Computed values

At the WC level, monoclinic Sc3InO6 (Cm) shows a hole mass (harmonic mean over directions) of 2.899 m_e.
At the r2SCAN level, tetragonal MgPb3O4 (P4/mmm) shows a lowest optical phonon at the zone centre (negative if imaginary) of -353.3 cm⁻¹.
According to EAM (force field), tetragonal Ni2PdCo2Fe5 (P4/mmm) (at 2 GPa) has a volume of 11.6 Å³ per atom.
At the SCAN level, h-MgO shows a lowest optical phonon at the zone centre (negative if imaginary) of 291.3 cm⁻¹.